Calculated properties

SnCl3Br in Pmn21, at 1 GPa
functional: r²SCAN
electron band mass: 0.77 m₀

SrAu2Sn2 in P4/nmm, on the lattice of SrAu2Zn2
functional: LDA
remark: doubtful: it relaxed to a cell whose proportions differ from the given one's by over 8%
D(E) averaged from about 0.2 eV below to about 0.2 eV above EF: 0.361 states/eV per atom

tin dioxide (SnO2) in Fd-3m, +4.5% shear strain between [110] and [001]
functional: WC
calculated Eg (direct): 1.799 eV
expt.: unstrained SnO2 (P42/mnm): band gap = 3.6 eV (bulk)

TaVP2O10 in P4mm, at 2 GPa
functional: r²SCAN
mean atomic volume: 11 Å³ per atom